Within ωB97M-V/SMD//B3LYP-D4, the breaking of the silicon-silicon bond in Si(OH)3-SiH3 (a molecular model of silicon) by the HF2⁻ ion in water (6 further explicit waters, etchant at 1 mol/L, associative path) (remark: this method missed its lab check) is found to have an electronic energy of the intermediate (IM, adduct) relative to the separated-reactant asymptote of -28.6 kJ mol⁻¹.